A (101̄1) slab of NbCrGe (#189) was studied in r2SCAN+rVV10, where its vacuum work function equals 3.9 eV.

Within DFT (PBEsol), the (110) surface of BaBiO3 (Pm-3m) is found to have a vacuum work function of 4.6 eV.

Within DFT (r2SCAN), a (100) slab of Nd₂Co₃Al₉ (#63) (spin-restricted) is found to have a vacuum work function of 3.7 eV.

Within r2SCAN+rVV10, the (40-3) surface of Ge3SbTe6 (P21/m) is found to have a vacuum work function of 4.9 eV.

A (111) slab of ZrRh₃B (#221) was studied in DFT (r2SCAN), where its vacuum work function equals 5.0 eV.

Within DFT (r2SCAN), the (210) surface of AuSb (Fm-3m) is found to have a vacuum work function of 4.7 eV.

Within DFT (r2SCAN), the (11-21) surface of WCo3 (P-6m2) is found to have a vacuum work function of 4.1 eV.

Within r2SCAN+rVV10, a (110) slab of KBi₂ (#227) is found to have a vacuum work function of 3.4 eV.